Calculated properties

[PET-MAD-S 1.6 (machine-learned potential)] Al1 As3 B1 In1 (P3m1), P3m1 site ordering, fraction of unlike pairs = 50%: transverse wave speed c_T in a polycrystalline solid = 2.928 km s⁻¹, elastic Debye temperature θ_D = 349.6 K
[r²SCAN] La2Rh4FeAs3 (P-4m2): transverse wave speed c_T in a polycrystalline solid = 2.550 km s⁻¹, elastic Debye temperature θ_D = 323.2 K
[r²SCAN] TiMoCo (Imm2): transverse wave speed c_T in a polycrystalline solid = 2.836 km s⁻¹, elastic Debye temperature θ_D = 395.5 K
[PET-OMat-S+D3(BJ) (machine-learned potential)] CaSnS2 (Imma): transverse wave speed c_T in a polycrystalline solid = 2.870 km s⁻¹, elastic Debye temperature θ_D = 332.0 K
[r²SCAN] Co2 P1 (Fm-3m): transverse wave speed c_T in a polycrystalline solid = 4.117 km s⁻¹, elastic Debye temperature θ_D = 612.4 K
[MACE-MPA-0 (machine-learned potential)] Ir3NiSi2 (I-42d): transverse wave speed c_T in a polycrystalline solid = 2.468 km s⁻¹, elastic Debye temperature θ_D = 338.2 K
[GGA-PBEsol] As4 Ca1 Co4 La1 (P4/mmm): transverse wave speed c_T in a polycrystalline solid = 2.621 km s⁻¹, elastic Debye temperature θ_D = 344.1 K
[SevenNet-0 (machine-learned potential)] SnHg3S4 (Pmm2): transverse wave speed c_T in a polycrystalline solid = 0.676 km s⁻¹, elastic Debye temperature θ_D = 75.13 K
[HSE] Fe1 N1 Ti1 (P4/nmm): transverse wave speed c_T in a polycrystalline solid = 4.687 km s⁻¹, elastic Debye temperature θ_D = 703.5 K
[GGA-PBEsol] SrMg2Te3 (P-3m1): transverse wave speed c_T in a polycrystalline solid = 2.295 km s⁻¹, elastic Debye temperature θ_D = 247.1 K
[r²SCAN] Rh7Co (I4/mmm): transverse wave speed c_T in a polycrystalline solid = 3.589 km s⁻¹, elastic Debye temperature θ_D = 498.9 K
[r²SCAN] AuCd-type NbPt: transverse wave speed c_T in a polycrystalline solid = 2.751 km s⁻¹, elastic Debye temperature θ_D = 361.6 K
[GGA-PBEsol] Cs1 Cu1 Se1 (P63/mmc): transverse wave speed c_T in a polycrystalline solid = 2.015 km s⁻¹, elastic Debye temperature θ_D = 221.2 K
[GGA-PBEsol] As2 Co1 Rh1 (Pmc21): transverse wave speed c_T in a polycrystalline solid = 2.914 km s⁻¹, elastic Debye temperature θ_D = 401.8 K
[r²SCAN] Al1 As3 Ga4 N2 (Imm2): transverse wave speed c_T in a polycrystalline solid = 3.361 km s⁻¹, elastic Debye temperature θ_D = 429.9 K
[GGA-PBEsol] CaPO3 (R-3): transverse wave speed c_T in a polycrystalline solid = 3.541 km s⁻¹, elastic Debye temperature θ_D = 548.7 K
[GGA-PBEsol] GaAl4N5 (Imm2): transverse wave speed c_T in a polycrystalline solid = 5.494 km s⁻¹, elastic Debye temperature θ_D = 825.7 K
[GGA-PBEsol] Ti3WRu3Co (P4mm): transverse wave speed c_T in a polycrystalline solid = 2.994 km s⁻¹, elastic Debye temperature θ_D = 415.6 K
[PET-OMat-S (machine-learned potential)] MgZnLa2In2 (Cmcm): transverse wave speed c_T in a polycrystalline solid = 1.757 km s⁻¹, elastic Debye temperature θ_D = 192.9 K
[r²SCAN] InAl3AsSb3 (Pmm2): transverse wave speed c_T in a polycrystalline solid = 2.625 km s⁻¹, elastic Debye temperature θ_D = 282.8 K
[GGA-PBEsol] Al2 Ga1 In2 P5 (I-4m2): transverse wave speed c_T in a polycrystalline solid = 3.259 km s⁻¹, elastic Debye temperature θ_D = 384.4 K
[MACE-MPA-0 (machine-learned potential)] Fe1 Ni4 Pd2 Pt1 (Pm): transverse wave speed c_T in a polycrystalline solid = 2.679 km s⁻¹, elastic Debye temperature θ_D = 380.5 K
[r²SCAN] Be1 Cd3 Se1 Te3 (Amm2): transverse wave speed c_T in a polycrystalline solid = 1.803 km s⁻¹, elastic Debye temperature θ_D = 193.2 K
[GGA-PBEsol] Co4 Ge6 Mn1 (I-42m): transverse wave speed c_T in a polycrystalline solid = 3.118 km s⁻¹, elastic Debye temperature θ_D = 427.7 K
[GGA-PBEsol] Sr3CaO4 (Cmmm): transverse wave speed c_T in a polycrystalline solid = 3.648 km s⁻¹, elastic Debye temperature θ_D = 476.7 K
[GGA-PBEsol] Fe2 Mn3 Nb1 (P4/mmm): transverse wave speed c_T in a polycrystalline solid = 3.049 km s⁻¹, elastic Debye temperature θ_D = 447.3 K
[GGA-PBEsol] Cu3O2 (R-3m): transverse wave speed c_T in a polycrystalline solid = 1.329 km s⁻¹, elastic Debye temperature θ_D = 194.2 K
[r²SCAN] Br2 Ca1 Cl1 Cs1 (Cmcm): transverse wave speed c_T in a polycrystalline solid = 1.716 km s⁻¹, elastic Debye temperature θ_D = 174.6 K
[PET-OMAD-S (machine-learned potential)] Cd2 Mg1 Se5 Sn2 (R-3m), R-3m site ordering, fraction of unlike pairs = 20%: transverse wave speed c_T in a polycrystalline solid = 2.006 km s⁻¹, elastic Debye temperature θ_D = 233.3 K
[GGA-PBEsol] Mn1 Mo1 Rh2 (P4/mmm) (remark: not the ground state): transverse wave speed c_T in a polycrystalline solid = 3.289 km s⁻¹, elastic Debye temperature θ_D = 455.6 K
[GGA-PBEsol] Cs3AgGe4 (Pmmn): transverse wave speed c_T in a polycrystalline solid = 1.372 km s⁻¹, elastic Debye temperature θ_D = 138.7 K
[r²SCAN] Cr1 Ga2 Mg1 Rh4 (P4/mmm): transverse wave speed c_T in a polycrystalline solid = 3.201 km s⁻¹, elastic Debye temperature θ_D = 443.9 K